Computed values

| Formula | System | Theory | Remark | Quadrupole coupling C_Q of ¹¹⁵In [MHz] | Field-gradient asymmetry η |
|---|---|---|---|---|---|
| InGaZnO4 in the amorphous state | In atom (neighbours O at 2.12, 2.17, 2.19, 2.31 and 2.63 Å; H at 1.78 Å; nearest metal Zn at 3.08 Å; 1.78 Å from the defect) at an O vacancy holding one H (charge +1; as H on metal; the missing O was bonded to 1 In, 1 Ga and 1 Zn; nearest metals In at 1.9 Å, Ga at 2.3 Å, Zn at 2.4 Å, In at 2.8 Å and In at 3.4 Å) | LAK on r2SCAN geometries | such values missed their lab check, which had only other elements; a learned potential made the glass | -296 | 0.78 |